Task: estimate the PBE0-D3(BJ) on r²SCAN+rVV10 geometries result for one HCl molecule in a-SiO2 (at one cell's limiting aperture, a ring window of 9 Si and 9 O atoms, centered 2.05 Å from the closest atom of the undeformed glass, nearest contact H–O 1.70 Å) (remark: not checked against measurements; a learned potential made the glass).
Answer: permeation energy barrier ΔE_perm (top of the easiest pathway through the glass, with the free gas as zero) 1.25 eV and diffusion energy barrier ΔE_diff (top of the easiest pathway through the glass, with the lowest-energy site as zero) 1.71 eV

Q: What does rev-vdW-DF2 on r²SCAN+rVV10 geometries give for one NH3 molecule in amorphous porous organosilicate (SiCOH) with a 2:3 molar ratio of methyl groups to silicon (Si27C18O45H54 structural model) (in the limiting constriction of one cell, whose centre lies 1.75 Å from the nearest atom of the undistorted network, shortest contact 2.25 Å for H···H) (remark: not checked against measurements; the glass is a bond-switching model; one of the path's saddles is unconfirmed, so the barrier may be too low)?
A: The permeation energy barrier ΔE_perm (top of the easiest pathway through the glass, with the free gas as zero) is -0.11 eV and the diffusion energy barrier ΔE_diff (top of the easiest pathway through the glass, with the lowest-energy site as zero) is 0.22 eV.